Computed values

a C vacancy near the interface of nitridated SiO2 with the polar faces of 4H-SiC (3.2 Å into the 4H-SiC from interface 2, the C face, (000-1), of 4H-SiC against nitrided SiO2, at a site bonded to 4 Si) was studied in DFT (r2SCAN) (remark: one site in one model; includes a wider rearrangement of the stack; the carrier is trapped on other atoms nearby; involves a charge that breaks a bond of the interface's own; the same calculation in HSE06 missed its lab check), where its effective U for charge state 0 equals 1.17 eV and its effective U for charge state -1 equals 0.67 eV.